Task: estimate the PBEsol, at 300 K with vibrations result for monoclinic FeCoSi2 (P21, #4).
Answer: PBEsol volume at 300 K including vibrational effects 10.78 Å³/atom

Task: estimate the r²SCAN result for the (111) surface of L12 YAl3 (Pm-3m).
Answer: vacuum work function 4.11 eV

Q: What does the Boltzmann equation for a metal (r²SCAN, scaled by Ziman's formula, with PBEsol's spin-orbit correction) give for tetragonal Ti4WN4 (I4/m, #87)?
A: The electrical resistivity due to phonon scattering at 77 K in the Ziman approximation, using r2SCAN with any correction for spin-orbit interaction is 2.48 uOhm cm.

Q: What does MPB, on r²SCAN with the gap of G0W0@r²SCAN give for tetragonal strontium magnesium tungstate (I4/m, #87) (gap: G0W0, wavelength: 532, height: 106)?
A: The minimum pitch between two waveguides at 532 nm is 949 nm.